Computed values

Compound, Case, Theory, Remark, IR intensity per cell from the dynamic dipole normal to the surface [km/mol]
hydroxylated (101) face of α-cristobalite SiO₂ with 4.9 OH nm⁻² present as single silanols, "band of the O-H stretch of weakly hydrogen-bonded OH bonded to Si (one mode per cell) at the reacting site before the step O-HfCl3* + tBuOH → O-HfCl2(OtBu)* + HCl (earlier: HfCl4 binds at O-H and loses Cl as HCl), 1.6 nm² cell", r2SCAN+rVV10, not checked against measurements, 2.7